DFT results

rhombohedral GdHO2 (R-3m)
functional: r2SCAN+rVV10
maximum local moment m_max: 6.84 Bohr magnetons
μ_0M_s: 0.00 T
energy by which FM order is favored over the best competing order: -4 meV per magnetic atom

cubic CoHf2Os (Fm-3m)
functional: DFT (r2SCAN)
computed energy gap: 0.00 eV

monoclinic Br3I5Zr4 (Pm), no spin
functional: HSEsol
average volume per atom: 30.6 A^3/atom

orthorhombic EuO3Rh (Pnma)
functional: DFT (r2SCAN)
maximum local moment m_max: 6.08 Bohr magnetons
μ_0M_s: 1.18 T

cubic MnNiO3 (Pm-3m)
functional: DFT (r2SCAN)
average volume per atom: 9.7 A^3/atom

trigonal BaBe2O8V2 (P-3)
functional: r2SCAN+rVV10
theoretical density: 3.88 g/cm^3
energy relative to competing phases: 100 meV/atom
atomisation energy per atom: 6.10 eV per atom

tetragonal CaF8LiU (I-4)
functional: DFT (r2SCAN)
computed energy gap: 1.02 eV

hexagonal B5Cr2 (P-6m2)
functional: DFT-PBE
average volume per atom: 7.6 A^3/atom

rhombohedral Mo3O6V (R32)
functional: r2SCAN+U
maximum local moment m_max: 1.71 Bohr magnetons
μ_0M_s: 0.00 T
energy by which FM order is favored over the best competing order: -159 meV per magnetic atom

monoclinic CoHo4Ni3 (Pm)
functional: DFT (r2SCAN)
remark: 4f moments left out
magnetic moment: 0.00 μ_B/atom

monoclinic BBaCLuO6 (P2_1/m)
functional: DFT-PBE
magnetic moment: 0.00 μ_B/atom

triclinic I2NiSe6 (P-1)
functional: DFT (r2SCAN)
high-frequency dielectric constant ε_∞ (r2SCAN): 9.85

CrB3P5 (P3m1), compare: mixture
functional: RPBE
GGA-RPBE atomic volume: 12.92 A^3/atom
ΔE_f (RPBE): -0.353 eV per atom

trigonal Br7In3Se (P3m1)
functional: r2SCAN+rVV10
magnetic moment: 0.00 μ_B/atom

orthorhombic LiMgO4P (Pnma)
functional: DFT (r2SCAN)
magnetic moment: 0.00 μ_B/atom

w-AlN, gap: HSE06
functional: the Bethe-Salpeter equation (on r2SCAN's bands)
BSE binding energy of the lowest singlet exciton: 0.218 eV
splitting between the lowest singlet and the lowest bright exciton: 0.000 meV
total oscillator strength of the lowest bright exciton: 0.84 per nm³
singlet–triplet exchange splitting of the lowest exciton: 22.8 meV
measured: exciton binding energy 58 meV (wurtzite, ellipsometry)

orthorhombic Cs3FeO4 (Pba2)
functional: r2SCAN+U
formation energy per atom: -1.40 eV per atom

monoclinic CrCsI3 (C2/c)
functional: DFT (r2SCAN)
formation energy per atom: -1.10 eV per atom

orthorhombic Fe2O5Sr3 (Immm)
functional: DFT (r2SCAN)
computed energy gap: 0.82 eV

ZrRuGe (P4/nmm)
functional: DFT (r2SCAN)
theoretical density: 8.29 g/cm^3
energy relative to competing phases: 134 meV/atom
atomisation energy per atom: 6.01 eV per atom
electronic density of states at the Fermi level N(E_F): 0.35 per eV per atom

orthorhombic Co3O6Sr (C222_1)
functional: r2SCAN+U
formation energy per atom: -1.62 eV per atom

monoclinic Cu4Fe2K3S6 (C2/m)
functional: DFT (r2SCAN)
maximum local moment m_max: 3.34 Bohr magnetons
μ_0M_s: 0.00 T
energy by which FM order is favored over the best competing order: -20 meV per magnetic atom

rhombohedral O6SeTe (R-3)
functional: a learned potential, on a structure that the potential relaxed and DFT didn't
mean atomic volume of the structure optimised with a machine-learned potential and not with DFT: 10.02 A^3/atom
MLFF formation energy E_form of the MLFF-optimised structure without DFT re-optimisation: -0.635 eV per atom
MLP-predicted formation energy with respect to competing phases for a structure relaxed by the MLP only, without DFT: 168 meV/atom

tetragonal Co2Rb2S4Zn (P4_2/nnm)
functional: DFT (r2SCAN)
computed energy gap: 1.15 eV